| formula | symmetry | method | position of the reflectivity dip [nm] | R at the reflectance dip [%] |
|---|---|---|---|---|
| Mn$_3$NbRh$_4$ | #123 | r²SCAN | 550 | 54 |
| Ba$_2$InMg$_3$ | #166 | r²SCAN | 440 | 48 |
| Cr$_2$GaO$_6$ | #136 | r2SCAN+U | 550 | 8 |
| Y3S4 | C2/m | r²SCAN | 650 | 7 |
| IrMn$_3$Ti$_4$ | #47 | r²SCAN | 500 | 51 |
| Ca4Ag2Ge | R-3m | r²SCAN | 690 | 58 |
| Al$_4$Ba$_2$CuPd | #38 | r²SCAN | 410 | 42 |
| AsBaO$_6$Pd | #149 | r²SCAN | 720 | 9 |